First-principles data

Within BLYP, TaPt2 in Fd-3m (on the lattice of TaCo2) is found to have a mean density of states in a window of roughly ±0.2 eV centred on E$_F$ of 0.732 states/eV per atom.
Within DFT-PBEsol, CuCoSnSe4 in Imma (+1% biaxial strain in the (001) plane) is found to have a mean density of states in a window of roughly ±0.4 eV centred on E$_F$ of 0.391 states/eV per atom, a ΔE vs. the undeformed cell of 1.418 meV/atom and an average in-plane normal stress (+ tensile, − compressive) of 1.094 GPa.
Pd2Au5AgHg in P1 was studied in r²SCAN-L, where its mean density of states in a window of roughly ±0.4 eV centred on E$_F$ equals 0.331 states/eV per atom.
NbPt in Pmma (+3.6% shear strain between [010] and [001]) was studied in PBEsol+DMFT, where its calculated band gap equals 0.00 eV. In the lab, unstrained NbPt (phase not stated) shows a band gap of 0 eV (a metal, no gap).
C4S6 in P21/c was studied in rVV10, where its direction-averaged hole mass m$_h$ (harmonic mean) equals 1.798 m₀.
PtCoNi14 in Amm2 was studied in optPBE-vdW, where its mean density of states in a window of roughly ±0.4 eV centred on E$_F$ equals 1.539 states/eV per atom, its spin polarization near the Fermi level equals -62.70 % and its max. atomic spin moment m$_s$ equals 1.696 μ_B.
Within optB88-vdW, FeB2 in R-3m (remark: doubtful: it includes the strain energy of another functional's geometry) is found to have a formation energy per atom of -0.16 eV per atom.
Within DFT-PBEsol, ordered InSb$_{0.5}$As$_{0.5}$ in P$\bar{4}$m2, no. 115 (uniaxially strained by +0.5% along [110]) is found to have a V/N of 31.4 A^3/atom.